Simulation summary

When PbGe2SnTe5 (P3m1) (at 0.5 GPa) is calculated with rev-vdW-DF2 (remark: doubtful), the density of states within about 0.2 eV of the Fermi level is 0.497 states/eV per atom. We ran PBEsol on HfZr3O8 (Amm2) (-1% biaxial strain in the (001) plane) (remark: doubtful) and found that its hole mass (harmonic mean over directions) is 1.201 m_e. We ran r²SCAN on LiNbO2 (P6_3/mmc) (+0.5% biaxial strain in the (0001) plane) and found that its computed band gap is 1.78 eV. When Al3InN4 (I4/mmm) (+2.4% uniaxial strain along [001], other dimensions held) is calculated with PBEsol (remark: doubtful), the hole mass (harmonic mean over directions) is 0.450 m_e. We ran MACE-MPA-0+D3(BJ) (machine-learned potential) on Si3CO8 (C2/m) (at 8 GPa) and found that its volume is 7.6 Å³/atom. We ran MEAM (force field) on Zr (Ibam) and found that its energy relative to the bcc structure is 123.5 meV/atom. We ran r²SCAN on Y2O2Te (I4/mmm) (+2% biaxial strain in the (001) plane) and found that its hole mass (harmonic mean over directions) is 0.461 m_e, its energy relative to the unstrained cell is 9.813 meV/atom and its mean in-plane stress, positive in tension is 4.011 GPa. We ran MACE-MPA-0 (machine-learned potential) on LaBiAl2O6 (Imm2) and found that its lowest optical phonon at the zone centre (negative if imaginary) is -72.82 cm⁻¹. When Ba4HfO6 (R-3c) (+1.5% uniaxial strain along [0001]) is calculated with HSE06, the computed smallest direct gap is 4.593 eV. When rock-salt ZrN (Fm-3m) (-1.5% biaxial strain in the (001) plane) is calculated with MACE-MPA-0 (machine-learned potential), the energy relative to the unstrained cell is 9.920 meV/atom and the mean in-plane stress, positive in tension is -9.023 GPa. We ran SevenNet-0 (machine-learned potential) on Hf3V2N5 (R-3m) (+1% biaxial strain in the (0001) plane) and found that its volume is 10.7 Å³/atom. When Fe4N (Pm-3m) is calculated with HSE06, the computed band gap is 0.00 eV. When MnMoAs2Cl2 (Cm) (+2.4% biaxial strain in the (001) plane, other dimensions held) is calculated with rev-vdW-DF2, the mean distance to the nearest neighbour is 2.460 Å, the shortest distance from As to its first shell of neighbours is 2.396 Å and the longest distance from As to its first shell of neighbours is 2.617 Å. We ran rev-vdW-DF2 on AlBAs2 (P-62m) (remark: doubtful) and found that its lattice constant c is 6.441 Å. When NaLiBr2 (P4/mmm) is calculated with PBEsol (remark: without LO-TO splitting), the top optical phonon is 191 cm-1. We ran PBEsol on CrTaN2 (R-3m) and found that its net moment is 0.43 μB/atom.